DFT results

KMn3O6 (Cm) | r²SCAN+U | density: 3.53 g/cm³ | energy above competing phases: 7 meV/atom
Ca2CoRuO6 (P21/c) | r2SCAN | density: 5.21 g/cm³ | energy above competing phases: 17 meV/atom | cohesive energy: 5.32 eV/atom
orthorhombic SrCaY₂O₅ (Cmcm) | PBE | density: 4.74 g/cm³ | energy above competing phases: 21 meV/atom | cohesive energy: 6.28 eV/atom
B2 rhodium aluminide | r2SCAN | density: 8.17 g/cm³ | energy above competing phases: -177 meV/atom | cohesive energy: 5.68 eV/atom | states at Fermi level: 0.22 per eV per atom [expt.: density = 8.1 g/cm³ (X-ray)]
orthorhombic Ca₉Al (Cmcm) | PBE | density: 1.64 g/cm³ | energy above competing phases: 30 meV/atom | cohesive energy: 2.09 eV/atom | states at Fermi level: 1.27 per eV per atom
orthorhombic MgTa₂O₄ (Pmma), no spin | r2SCAN | density: 9.67 g/cm³ | cohesive energy: 6.85 eV/atom
La2CCl2 (P-3m1) | r²SCAN+rVV10 | density: 4.61 g/cm³ | energy above competing phases: 158 meV/atom | cohesive energy: 5.44 eV/atom
tetragonal Ti₂AuH₂ (I4/mmm) | rev-vdW-DF2 | density: 8.98 g/cm³ | energy above competing phases: 40 meV/atom | states at Fermi level: 0.93 per eV per atom
monoclinic Ni₅Pt₂O₁₀ (C2/m) | r²SCAN+U | density: 7.59 g/cm³ | energy above competing phases: 55 meV/atom
PbMnCl6 (R-3m) | r²SCAN+rVV10 | density: 3.90 g/cm³ | energy above competing phases: 50 meV/atom | cohesive energy: 3.04 eV/atom
Rb2PdCl4 (P4/mmm) | r²SCAN+rVV10 | density: 3.18 g/cm³ | energy above competing phases: -15 meV/atom | cohesive energy: 3.29 eV/atom
cubic Ho₃WN₄ (Fm-3m), no spin | r2SCAN | density: 11.75 g/cm³ | states at Fermi level: 0.249 per eV per atom
tetragonal GdRu₄Si₃B (P4/nmm) | PBE | density: 8.63 g/cm³ | energy above competing phases: 65 meV/atom | cohesive energy: 6.27 eV/atom | states at Fermi level: 0.37 per eV per atom
rhombohedral trifluorosulfonium tetrafluoroborate ((SF₃)(BF₄)) (R3m) | PBE+D3 | density: 2.12 g/cm³
trigonal Li₅B₆C₆ (P-31m) | PBE | density: 2.06 g/cm³ | energy above competing phases: 57 meV/atom | cohesive energy: 5.74 eV/atom | states at Fermi level: 0.22 per eV per atom
tetragonal SrMnCuGe₂ (P4₂/mmc) | r2SCAN | density: 6.01 g/cm³ | cohesive energy: 3.79 eV/atom | states at Fermi level: 0.208 per eV per atom
triclinic AgCuF₃ (P-1) | r2SCAN | density: 6.11 g/cm³ | energy above competing phases: -4 meV/atom | cohesive energy: 3.46 eV/atom
hexagonal Zr₅Sn₃ (P6₃/mcm) | r2SCAN | density: 7.40 g/cm³ | cohesive energy: 5.39 eV/atom | states at Fermi level: 0.49 per eV per atom
KFe2N2 (I4/mmm) | r2SCAN | density: 4.34 g/cm³ | energy above competing phases: -16 meV/atom | cohesive energy: 4.10 eV/atom | states at Fermi level: 0.52 per eV per atom
Li2PdGe2 (I41/amd) | r2SCAN | density: 5.57 g/cm³ | energy above competing phases: 26 meV/atom | cohesive energy: 3.44 eV/atom | states at Fermi level: 0.31 per eV per atom
rhombohedral barium nitride hydride (Ba₂NH) (R-3m) | r2SCAN | density: 5.01 g/cm³ | energy above competing phases: 13 meV/atom | cohesive energy: 3.47 eV/atom
L12 Fe₃Ni | r2SCAN | density: 8.06 g/cm³ | energy above competing phases: 83 meV/atom | cohesive energy: 4.64 eV/atom | states at Fermi level: 0.97 per eV per atom
RbCuF4 (P4/mbm) | PBE | density: 4.00 g/cm³ | energy above competing phases: 23 meV/atom | cohesive energy: 3.41 eV/atom
trigonal FeW₂ReCl₁₂ (P-31m) | r²SCAN+U+rVV10 | density: 4.38 g/cm³ | energy above competing phases: 49 meV/atom